Calculated properties

1. a-InGaZnO (In:Ga:Zn = 2:1:2), O atom (neighbours Zn at 1.95 Å (which has 4 O), Ga at 2.02 Å (4 O), In at 2.18 Å (5 O), Zn at 2.23 Å (4 O); 2.81 Å from the defect) at an O vacancy holding one H (charge +1; as H on metal; the missing O was bonded to 1 Ga and 3 Zn; nearest metals Zn at 2.0 Å, Zn at 2.2 Å, Ga at 2.3 Å, Zn at 2.7 Å and Zn at 3.3 Å): LAK ΔSCF on r2SCAN geometries (remark: not checked against measurements; a learned potential made the glass; without the cell's charged background, about 0.2 eV higher per unit of positive charge) O 1s XPS binding energy shift vs. the mean over O atoms in the defect-free film 0.77 eV
2. intermediate in the aqueous cleavage of the Si-C bond of SiF3-CH2Si(OH)3 (a cluster model of SiC or SiCO) by OH⁻, 3 further explicit waters, etchant at 1 mol/L, associative path; at this point: adduct: B3LYP-D4/C-PCM internuclear distance of the scissile Si–C bond to the leaving group 1.930 Å
3. antipolar orthorhombic (Pbca) HfO₂ co-doped with 3.12 cat.% Ba and 6.25 cat.% Nb, fully relaxed Hf₂₉Nb₂BaO₆₄ supercell, one special quasi-random structure: PBEsol (remark: not checked against measurements) short lattice constant of the pseudocubic cell 5.007 Å, median of the three pseudocubic lattice parameters 5.066 Å, max(apc, bpc, cpc) 5.233 Å
4. product complex of the gas-phase silylation MoH2(EtCp)2 + SiH4 → MoH2(EtCp)(SiH3) + EtCpH, singlet; EtCpH: 1-ethylcyclopentadiene: PW6B95-D3(BJ)//ωB97X-D3(BJ) (remark: not checked against measurements) H(298 K) − ΣH(free reactants, 298 K) 3.2 kJ mol⁻¹